Formula  Space group  expt.  Theory  Formation energy per atom [eV/atom]
Ga1 Ir1 Pt1 S2 Si1  P2_1  -  HSE  -0.71
KGeNbO5  Pna21  -  r2SCAN+rVV10  -2.45
Al2 B11 O33 Sc1 V8  R32  -  r²SCAN  -2.75
As1 Ge1 Te3  R3m  -  r2SCAN+rVV10  0.00
Al1 Ba2 Bi1 Se2 Te3  Pnma  -  r²SCAN  -1.34
Au4 Mg1 Zn3  P4/mmm  -  r²SCAN  -0.33
O3 Pb1 Sn1  P6_3mc  -  r²SCAN  -1.44
orthorhombic CuGeO3  -  -  r2SCAN+U  -1.46
Ba3 La4 O9  R3  -  r²SCAN  -3.29
Li2MgB4H  R-3m  -  r²SCAN  -0.17
Cd2 Ge1 Mg1 Se2 Te2  R3m  -  r2SCAN+rVV10  -0.65
Bi1 Dy6 O12  R-3  -  r²SCAN  -3.28
Cu1 Ti2 Zn1  Fm-3m  -  r²SCAN  -0.14
BaHgS2  C2/m  -  GGA-PBEsol  -1.14
TiSnO3  R3m  -  r²SCAN  -2.44
SnGe4Si5  I-4  -  HSE  0.04
Al1 I5 Te2 Y2  C2/m  -  r2SCAN0  -1.46
Y4BiO4Te  P4/mmm  -  r²SCAN  -3.10
InS  C2/c  InS (Pnnm): formation enthalpy -33.6 kcal/mol (298 K, combustion calorimetry)  r²SCAN  -0.58
calcite-type GaBO3  R-3c  -  r²SCAN  -2.34
Hf2 N3 Sc1  P-3m1  -  r²SCAN  -2.04
Al1 As4 Ga2 In1  I-42m  -  HSE  -0.45
Ba4Nb2O9  P321  -  r²SCAN  -3.17
Ag1 N1 Te1 Th1  P4/nmm  -  r²SCAN  -1.34